Within r2SCAN meta-GGA, orthorhombic BeSiSb<sub>2</sub> in #38 is found to have an energy difference ΔE with respect to the I-42d ordered configuration of 60.40 meV/atom.